Simulation summary

rev-vdW-DF2 + harmonic transition-state theory predicts that migration of atomic fluorine into the Al-terminated (001) face of θ-phase CuAl2 (1.4 F atoms/nm², from the lowest-energy site within 2.15 Å below the surface to the lowest-energy site at a depth of 2.15–5 Å) (remark: not checked against measurements) has a log10 of the rate constant in s⁻¹ (200 °C) of 7.3, a log10 of the rate constant in s⁻¹ (300 °C) of 8.3 and a log10 of the rate constant in s⁻¹ (400 °C) of 8.9. LAK on r2SCAN geometries predicts that an In atom (bonded to 5 O; 3.10 Å from the defect) at interstitial H (charge -1; as H on metal; nearest metals Ga at 1.6 Å, In at 2.3 Å, Ga at 3.0 Å, In at 3.1 Å and Ga at 3.2 Å) in amorphous InGaO_x (In/Ga = 1/5) (remark: such values missed their lab check, which had only other elements; a learned potential made the glass; usually not the lowest form at this charge) has a quadrupole coupling C_Q of ¹¹⁵In of -170 MHz. BEEF-vdW on rescaled rev-vdW-DF2 geometries gives an atomic F adlayer on the Si-terminated TaSi2(10-12) surface (9.8 fluorine atoms per square nanometer) (remark: the same calculation in rev-vdW-DF2 missed its lab check on pure metals; the layer reconstructs the surface, and other reconstructions may be lower; metastable, as a structure with a displaced host atom lies lower) a mean adsorption energy per F atom (F taken from gaseous HF minus ½ H2, negative if exothermic) of -1.12 eV. r2SCAN+rVV10 predicts that polar orthorhombic (Pca21) ZrO2 with Ge on 3.12% of the cation sites and Ce on 3.12% of the cation sites (stress-free, one quasi-random Zr30GeCeO64 cell, uniform polarization reversal with the polar and spacer layers swapping roles) has a mean travel of the anions relative to the cations of 0.519 Å and an effective charge of an anion over its travel of -1.95 e. PBEsol on HSE06 geometries predicts that tungsten substituting for aluminum (W_Al) in AlN (charge -1, spin 2, about Cs symmetry, nucleus: Al with 4 N at 1.85 to 1.91 Å, 3.07 Å from the atom with the most spin) (remark: sensitive to the k-mesh; the sign means little, as η is near 1) has a quadrupole coupling eQVzz/h of ²⁷Al of -2.17 MHz. r2SCAN with half a core hole gives an O atom (of a hydroxyl; neighbours Ga at 1.94 Å (which has 4 O), Zn at 2.04 Å (4 O); H at 0.970 Å; 0.97 Å from the defect) at interstitial H (charge +1; as a hydroxyl; nearest metals Ga at 2.5 Å, Zn at 2.5 Å, In at 3.0 Å, Ga at 3.4 Å and In at 3.4 Å) in In-Ga-Zn oxide (amorphous, 1:4:1 metal atomic ratio) (1 eV broadening applied, energy calibrant: measured ZnO peak) (remark: such values missed their lab check; a learned potential made the glass) an onset of the O K-edge absorption (where the cross-section reaches 0.25 Mb) of 534.08 eV, a centroid of the O K-edge absorption (over 528 to 548 eV) of 540.07 eV, a peak energy of the O K-edge absorption (1st of 2 peaks) of 537.6 eV and a peak energy of the O K-edge absorption (2nd of 2 peaks) of 539.9 eV. r2SCAN ΔSCF on r2SCAN+rVV10 geometries gives an N atom (in C11H24HfN3; bonded to H, 2 C and Hf; donating an H bond to O) of reacted HfCp(NMe2)3 (turned into C11H24HfN3 (with H from the slab, on O)) on hydroxyl-covered monoclinic ZrO2(-111) with a bridging OH density of 4.5 × 10¹⁴ cm⁻² (surface coverage 0.75 nm⁻²) (remark: not checked against measurements; other products may be lower) a core-level N 1s binding-energy shift (relative to N bonded to 2 C and Hf in gaseous HfCp(NMe2)3, a mean over 3 such atoms) of 1.04 eV, an initial-state part of the N 1s shift (relative to N bonded to 2 C and Hf in gaseous HfCp(NMe2)3, a mean over 3 such atoms) of 1.52 eV and a final-state (screening) part of the N 1s shift (relative to N bonded to 2 C and Hf in gaseous HfCp(NMe2)3, a mean over 3 such atoms) of -0.48 eV. r2SCAN+rVV10 gives atomic N adsorbed on bare NiO(100) (coverage 0.73 per nm²) (remark: no Hubbard U; a bond of the surface opens) a net Bader charge on the adsorbate of -0.49 e, a vacuum level shift on adsorption of 0.06 eV and a magnitude of the adsorbate's Hirshfeld spin moment of 0.40 μB.